{"compound": "MoAl2", "space_group": "I41/amd", "method": "PET-OMAD-S (machine-learned potential)", "remark": "without LO-TO splitting", "highest optical phonon frequency at Γ [cm-1]": 387}
{"compound": "half-Heusler LuNiSb", "method": "PET-OMat-S (machine-learned potential)", "heat of formation [eV atom⁻¹]": -0.88}
{"compound": "monoclinic EuSrO2", "space_group": "P2/m", "system": "+1.2% uniaxial strain parallel to [001]", "method": "PET-OMat-S (machine-learned potential)", "E(ε) − E(0) [meV atom⁻¹]": 1.040, "σ (uniaxial, tension positive) [GPa]": 1.662}
{"compound": "rhombohedral TiSiC2", "space_group": "R3m", "method": "MACE-MPA-0 (machine-learned potential)", "Voigt–Reuss–Hill shear modulus [GPa]": 59.42, "E_Hill [GPa]": 158.4, "second-order elastic constant C11 [GPa]": 285.8, "second-order elastic constant C12 [GPa]": 155.2, "second-order elastic constant C13 [GPa]": 85.35, "second-order elastic constant C33 [GPa]": 230.1}